Cl-for-Co substitution at the CSL interface of B20 CoSi(001) and TiN(111) (N-terminated) (1 solute per 1.15 nm², 6:15 surface unit cell match, twist angle 0°, TiN strain 1.5% and -2.4%) was studied in RPBE (remark: not checked against measurements; an idealized interface, with no sites tried inside the TiN; the host has moments that may be an artifact; the interface was relaxed in a higher electronic state; the solute relaxes over 1 Å off that site), where its segregation energy from a substitutional site in bulk CoSi (negative if bound) (most stable site) equals -4.10 eV.

B substituting for Si at the coincidence interface of B20 CoSi(001) with Ta-terminated WC-type TaN(0001) (one solute atom per 1.54 nm², matched at 8:21 surface cells, rotated by 0°, TaN strained by -0.5% and -1.5%) was studied in DFT-PBEsol (remark: not checked against measurements; an idealized interface, with no sites tried inside the TaN; the interface was relaxed in a higher electronic state), where its segregation energy from a substitutional site in bulk CoSi (negative if bound) (most stable site) equals -1.40 eV.